Simulation summary

- a shorted capacitor of tetragonal (P4mm) BaTiO3 (001) between Au(001) electrodes, 17 cation planes thick, ending in BaO, fcc Au strained to fit the film, abrupt single-domain model, planes counted from the interface that the polarization points away from: r²SCAN+rVV10 (remark: not checked against measurements) average Bader charge of the cations in cation plane 7 1.56 e, average Bader charge of the cations in cation plane 8 2.30 e, average Bader charge of the cations in cation plane 9 1.56 e, average Bader charge of the cations in cation plane 10 2.30 e, average Bader charge of the cations in cation plane 11 1.56 e, average Bader charge of the cations in cation plane 12 2.30 e